initially bare CoSi2(111), ending in a Si-Co-Si trilayer, after adsorbing 16.4 F per nm² (surface area of 1.10 nm² per cell) was studied in r2SCAN+rVV10 (remark: a rebuilt layer, which a real surface needn't reach; from a provisional projection; r2SCAN+rVV10's magnetism here may be an artefact), where its mean ICOHP of the intact back bonds to Co before the modification (surface Si bonded to 3 F of the added atoms) equals -2.30 eV and its mean ICOHP of the intact back bonds to Co after the modification (surface Si bonded to 3 F of the added atoms) equals -3.58 eV.